When Ru at the Σ11 (113)[1-10] symmetric tilt grain boundary in fcc Cu (substituting for Cu, 3.14 solute atoms per nm²) is calculated with PBEsol + Landauer transport (remark: the same calculation in r2SCAN missed its lab check on pure metals' clean boundaries; the solute hardly binds there; the solute's site lies off the boundary plane; may not be converged), the change in specific resistance relative to the clean grain boundary is 0.525 fΩ m², the resistance-area product is 0.590 fΩ m², the average probability of electron reflection is 40.1 % and the specific Landauer conductance (per unit area) is 0.6797 ×10¹⁵ S/m². When a C atom (in CH3; bonded to 3 H, and to 3 Ru of the surface; one of 2 alike) of reacted GaMe3 (split into CH3Ga (on Ru) and 2 × CH3 (on Ru)) on bare Ru(0001) (coverage 0.99 per nm²) is calculated with RPBE ΔSCF on r2SCAN+rVV10 geometries (remark: not checked against measurements; other products may be lower), the C 1s core-level shift relative to C bonded to 3 H and Ga in gas-phase GaMe3, with the work function of the adsorbate-free surface added is -0.47 eV. We ran PBE0-D3(BJ)/SMD//B3LYP-D4 with no outer waters on the complexation equilibrium [Ni(H2O)6]²⁺ + Cl⁻ ⇌ [NiCl(H2O)5]⁺ + H2O in water (remark: the same calculation in ωB97M-V/SMD missed its lab check; the method's mean absolute error on like measurements is 8.8 log units) and found that its binding constant expressed as log10 K at 25 °C is 9.4. When the reaction Hf(NMe2)4 → Hf(NMe2)3* + NMe2* (dissociative adsorption) on unpassivated β-Si3N4(0001) (1.50 nm² cell) is calculated with r2SCAN+rVV10 (remark: the saddle may be that of another motion), the qB(reacting Si, TS) is 3.18 e and the qB(reacting Hf, TS) is 2.47 e. We ran PBE0-D3(BJ)/SMD//B3LYP-D4 on the aqueous oxidation of the Si-Si bond of Si(OSiH3)(SiH3)(OH)-SiH3 (a cluster model of silicon with oxygen) by H2O2 (3 further explicit waters, etchant at 1 mol/L, multistep oxidation) (remark: this method missed its lab check; the change with temperature is unreliable) and found that its common logarithm of the transition-state theory (TST) rate per bond per second in 1 molar etchant at 80 °C is -1.2. We ran DFT (PBEsol) on ZrO2 (polar orthorhombic Pca2₁) doped with Ba on 3.12% of the cation sublattice and charge-balanced by vacancies on 1.56% of O sites ((001) film at -2% biaxial strain, one quasi-random Zr31BaO63 cell, uniform polarization reversal with the polar and spacer layers swapping roles) (remark: the same calculation in r2SCAN+rVV10 missed its lab check; real films switch at far lower fields) and found that its Ec (intrinsic, max. path slope, forward) is 10.2 MV/cm and its ideal coercive field from the steepest point of the switching energy profile, backward is 7.4 MV/cm. We ran HSE06 on r2SCAN geometries on a Zn atom (bonded to 4 O at 1.95 to 2.18 Å) in amorphous ternary oxide containing gallium and zinc in a mole ratio of 1 to 5 (defect-free, quenched sample 2) (remark: such values missed their lab check; a learned potential made the glass) and found that its ⁶⁷Zn quadrupolar coupling constant C_Q is 20.7 MHz. We ran PBEsol on r2SCAN geometries on substitutional Na on the Ta site in amorphous TaC (mean over sites) (remark: not checked against measurements; a learned potential made the glass) and found that its substitutional energy with respect to bulk sodium and bulk tantalum is 2.95 eV. When the gas-phase ion-pair formation e⁻ + Se(SiH3)Cl → SeCl⁻ + SiH3⁺ + e⁻ is calculated with r2SCAN-D4//ωB97X-D3(BJ) (remark: not checked against measurements), the thermochemical threshold Eth(0 K) is 8.85 eV. We ran HSE06 on r2SCAN geometries on an O atom (bonded to 3 In at 2.06 to 2.18 Å) in low-density amorphous InGaZnO4 (5.53 g/cm³) (defect-free, quenched sample 3) (remark: such values missed their lab check; a learned potential made the glass) and found that its ¹⁷O quadrupole coupling C_Q (eQV_zz/h) is 4.39 MHz. When rhombohedral perovskite BiAlO3 is calculated with DFT (PBEsol) (remark: not checked against measurements; the cell is polar, so this may be a frozen ferroelectric's response), the low-frequency dielectric constant (at 0 K) is 53.8. When an isolated pair of neutral F and Cr atoms (lowest electronic state found, head-on collision, by centre-of-mass energy) is calculated with scalar-relativistic MP2 (remark: not checked against measurements), the distance of closest approach r0 at E = 1 eV is 1.328 angstrom, the distance of closest approach r0 at E = 3 eV is 1.280 angstrom, the distance of closest approach r0 at E = 10 eV is 1.167 angstrom, the distance of closest approach r0 at E = 30 eV is 0.991 angstrom, the distance of closest approach r0 at E = 100 eV is 0.752 angstrom and the distance of closest approach r0 at E = 300 eV is 0.565 angstrom.